First-principles data

Zr₃TaSe₈ [R-3m, no. 166]
functional: rVV10
mean density of states in a window of roughly ±0.4 eV centred on EF: 0.334 states/eV per atom

Sc₂Cr₂CSi₂ [C2/m, no. 12], neutral antisite Si on the C sublattice (Si_C), cell size N_atoms = 28
functional: PBEsol
mean density of states in a window of roughly ±0.4 eV centred on EF: 0.450 states/eV per atom

PdAl₂ [Pnma, no. 62], substitutional Cd on the Al site (Cd_Al) (10-fold site), 1 of 16 replaced
functional: HISS
mean density of states in a window of roughly ±0.4 eV centred on EF: 0.121 states/eV per atom

Nb5Cu [P2/m]
functional: r2SCAN+SOC
mean density of states in a window of roughly ±0.4 eV centred on EF: 0.988 states/eV per atom

PtAg₃ [Pm-3m, no. 221]
functional: LDA
mean density of states in a window of roughly ±0.4 eV centred on EF: 0.353 states/eV per atom

HfIrRhSn [I-4m2, no. 119], neutral Ir-site vacancy (V_Ir), cell size N_atoms = 32
functional: LDA
remark: doubtful: the average over energy may be far from the value at the Fermi level itself, and can even change the other way
mean density of states in a window of roughly ±0.4 eV centred on EF: 0.371 states/eV per atom

TiPtTe₄ [P-3m1, no. 164], substitutional Bi on the Pt site (Bi_Pt), 1 of 4 replaced
functional: rVV10
mean density of states in a window of roughly ±0.4 eV centred on EF: 0.612 states/eV per atom

SnGeIn₄Se₈ [R3m, no. 160]
functional: PBEsol
mean density of states in a window of roughly ±0.4 eV centred on EF: 0.276 states/eV per atom

Nb₃Cu₂ [I4/mmm, no. 139]
functional: rMS-RPBEl
mean density of states in a window of roughly ±0.4 eV centred on EF: 0.615 states/eV per atom

Ga₄Al₄N₅As₃ [Cm, no. 8], neutral Al-site vacancy (V_Al) (next to 2 N), cell size N_atoms = 32
functional: vdW-DF-cx
mean density of states in a window of roughly ±0.4 eV centred on EF: 0.167 states/eV per atom

Ti₄NbCN₄ [R3m, no. 160], neutral N-site vacancy (V_N) (site 4 of 4), cell size N_atoms = 40
functional: r2SCAN
mean density of states in a window of roughly ±0.4 eV centred on EF: 0.389 states/eV per atom

Ti₂CN [P-1, no. 2], substitutional P on the C site (P_C) (site 1 of 2), 1 of 6 replaced
functional: PBEsol
mean density of states in a window of roughly ±0.4 eV centred on EF: 0.340 states/eV per atom